r2SCAN meta-GGA predicts that BiKSe2 in R3m (at 4.5 GPa) has a lattice parameter a of 4.120 Å, a lattice constant c of 22.74 Å, a volumetric mass density of 6.051 g/cc, an average nearest-neighbor distance of 2.973 Å, a shortest bond length from Se to its first coordination sphere of 2.909 Å and a maximum first-shell Se–neighbour separation r_max of 3.202 Å.